[r2SCAN] orthorhombic Yb2Ni4AsP3 (Amm2): elastic Debye temperature = 387.5 K
[r2SCAN] trigonal In3N2As (P3m1): density of states within about 0.4 eV of the Fermi level = 0.127 states/eV per atom